Calculated properties

* the gas-phase protolysis Cu(iPr-amd) + CH3OH → Cu(CH3O) + HiPr-amd, HiPr-amd: N,N'-diisopropylacetamidine, iPr-amd: N,N'-diisopropylacetamidinate: ωB97X-D3(BJ) interatomic distance R(Cu-O) of the newly created bond in the first product 1.79 angstrom, Mayer bond order (MBO) of the newly formed Cu–O bond in the first product 0.86, Hirshfeld partial charge on the Cu atom of the first product 0.42 e, r_H–N (new bond in product 2) 1.01 angstrom, Mayer bond order of the second product's new hydrogen–nitrogen bond 0.98
* gaseous Cu(OiPr), name: isopropoxocopper: ωB97X-D3(BJ) Cu–O distance 1.802 angstrom
* gaseous Cu(hfac)⁻, doublet, anion of: (hexafluoroacetylacetonato)copper: ωB97X-D3(BJ) central atom–ligand distance d(Cu–O) 1.891 angstrom, O-Cu-O bond angle 121 degrees
* product complex of the gas-phase ligand exchange Cu(P(CH3)3)(acac) + AlH3 → CuH(P(CH3)3) + AlH2(acac), singlet; acac: acetylacetonate: ωB97X-D3(BJ) distance between the Cu and O atoms whose bond is broken in the reaction 3.50 angstrom, Cu-O MBO (bond broken on reaction) 0.00, distance between the Al and H atoms whose bond is broken in the reaction 1.86 angstrom, Al-H MBO (bond broken on reaction) 0.42, d(Cu–H) for the bond formed by the reaction 1.63 angstrom, bond order (Mayer) of the Cu–H bond formed on going from reactants to products 0.51
* transition state of the gas-phase silylation Cu(hfac)(vtms) + SiH4 → Cu(SiH3)(vtms) + Hhfac, singlet path; Hhfac: hexafluoroacetylacetone (enol), hfac: hexafluoroacetylacetonate, vtms: vinyltrimethylsilane, SiC5H12: ωB97X-D3(BJ) Cu···O separation in the bond undergoing cleavage 2.01 angstrom, MBO of the breaking Cu–O bond 0.38, H···Si separation in the bond undergoing cleavage 1.95 angstrom, MBO of the breaking H–Si bond 0.29, r_Cu–Si (forming bond) 2.36 angstrom, BO_Mayer(Cu–Si) of the forming bond 0.71
* the gas-phase ligand exchange Cu(dmap)2 + Si2H6 → CuH(dmap) + CH3N(CH3)CH2CH(CH3)OSiH2SiH3, dmap: 1-dimethylamino-2-propoxide: ωB97X-D3(BJ) r(Cu–O) of the reacting bond in the first reactant 1.88 angstrom, first-reactant Mayer bond order for the Cu–O bond that undergoes reaction 1.17, Hirshfeld atomic charge on copper in reactant 1 0.57 e, separation between the Si and H atoms of the second reactant's reacting bond 1.49 angstrom, MBO of the reacting Si–H bond in reactant 2 0.95, Hirshfeld charge of the reacting Si atom in the second reactant 0.2 e